DFT results

- TiBe2C2 (space group P-3m1): r2SCAN atomic volume 8.1 Å3/atom
- tetragonal Cd1 Cs1 Li1 Te2 (space group No. 119): r2SCAN formation energy -1.08 eV per atom
- CoRh2O4 (space group Fd-3m), double counting: following, kelvin: 600: PBEsol+DMFT at 600 K, paramagnetic paramagnetic bandgap E$_g$ calculated with DMFT 2.0 eV, largest long-time local moment (z component, paramagnetic DMFT) 2.9 μB, max. local √⟨m_z²⟩ (DMFT) 2.89 μB
- trigonal BiCmCl$_6$ (space group No. 147): HSE06 computed smallest direct gap 4.78 eV
- TlLaF6 (space group C2): PBEsol formation energy -2.94 eV per atom
- hexagonal Na1 Te1 (space group No. 194), NSP calculation: HSE06 atomic volume 32.4 Å3/atom
- NiAs-type PtSn (space group No. 194): r2SCAN ρ$_{calc}$ 12.84 g/cc, E$_{hull}$ (compound itself excluded from the hull) -84 meV atom⁻¹, E$_{coh}$ per atom 5.08 eV per atom, DOS at the Fermi level 0.34 per eV per atom [observed: density = 13.18 g/cm³ (niggliite, nickeline group)]
- hexagonal C2 Ta1 Ti1 (space group No. 194): r2SCAN atomic volume 10.6 Å3/atom
- monoclinic Al2 H3 Mn2 O8 (space group No. 6): r²SCAN+rVV10 magnetic moment per atom 0.00 μB/atom
- double perovskite LiBa$_2$OsO$_6$: r2SCAN weight fraction released as O$_2$ in the first step 9.9 %
- tetragonal Fe3 O10 Sr5 (space group No. 123): r2SCAN ρ$_{calc}$ 5.23 g/cc, E$_{hull}$ (compound itself excluded from the hull) 13 meV atom⁻¹, E$_{coh}$ per atom 5.36 eV per atom, DOS at the Fermi level 0.06 per eV per atom
- orthorhombic Ce1 La1 Lu2 O6 (space group No. 26): r²SCAN+U (remark: the magnetic order is undecided) largest atom-resolved magnetic moment 0.94 μB, saturation magnetization 0.08 T, FM stabilisation energy against the most favourable competing order 0.0 meV per magnetic atom
- NiAs-type TiAs (space group P63/mmc): PBE ρ$_{calc}$ 5.74 g/cc, E$_{hull}$ (compound itself excluded from the hull) 14 meV atom⁻¹, E$_{coh}$ per atom 5.04 eV per atom, DOS at the Fermi level 0.88 per eV per atom
- monoclinic B2 O7 Si2 (space group No. 5): r2SCAN atomic volume 12.6 Å3/atom
- orthorhombic Ba2 O4 Th1 (space group No. 64): HSE06 computed smallest direct gap 4.79 eV
- hexagonal Cd1 K1 Sn1 (space group No. 194): LDA ρ$_{calc}$ 5.63 g/cc, DOS at the Fermi level 0.33 per eV per atom
- rhombohedral La1 Lu1 Se2 (space group No. 166): r2SCAN ρ$_{calc}$ 7.79 g/cc, E$_{coh}$ per atom 5.36 eV per atom, DOS at the Fermi level 0.44 per eV per atom
- La2MgRu3 (space group P63/mmc): r2SCAN (remark: the magnetic order is undecided) largest atom-resolved magnetic moment 0.85 μB, saturation magnetization 0.00 T, absolute spin polarisation at the Fermi level 0.0 %, FM stabilisation energy against the most favourable competing order -3 meV per magnetic atom
- Na4SnO4 (space group P-43m): HSE06 computed bandgap energy 3.52 eV
- hexagonal rubidium(I) oxide (space group No. 174): the Bethe-Salpeter equation (on r²SCAN's bands) E$_b$^BSE (lowest singlet exciton) 0.470 eV, energy of the first non-dark singlet exciton relative to the lowest singlet 0.000 meV, energy of the lowest singlet exciton relative to the lowest triplet 39.0 meV
- orthorhombic B1 Cs1 Na2 Se3 (space group No. 59): HSE06 computed smallest direct gap 2.95 eV
- orthorhombic Ge1 Lu1 Pd1 (space group No. 44): r2SCAN energy required to release solid Lu 2.06 eV per atom
- orthorhombic K2 Ni1 O3 (space group No. 63): r²SCAN+rVV10 formation energy -1.29 eV per atom
- trigonal Be2 Eu1 P2 (space group No. 164): r2SCAN shear modulus G 60 GPa, E 145 GPa